First-principles data

| Compound | Symmetry | Theory | Result |
|---|---|---|---|
| monoclinic C17H10F5FeNO | P21 | r2SCAN + spin-orbit coupling | valence spin splitting 0.00 meV; conduction spin splitting 0.00 meV |
| triclinic C7H11NO5 | P-1 | r2SCAN + spin-orbit coupling | valence spin splitting 0.00 meV; valence spin splitting coefficient α 0.00 eV Å; conduction spin splitting 0.00 meV; conduction spin splitting coefficient α 0.00 eV Å |
| orthorhombic AcAg2BSe4 | I222 | r2SCAN + spin-orbit coupling | valence spin splitting 1 meV; valence spin splitting coefficient α 0.07 eV Å; conduction spin splitting 2 meV; conduction spin splitting coefficient α 0.09 eV Å |
| Rb2Tl2PtO6 | C2/m | r2SCAN + spin-orbit coupling | valence spin splitting 0.00 meV; valence spin splitting coefficient α 0.00 eV Å; conduction spin splitting 0.00 meV; conduction spin splitting coefficient α 0.00 eV Å |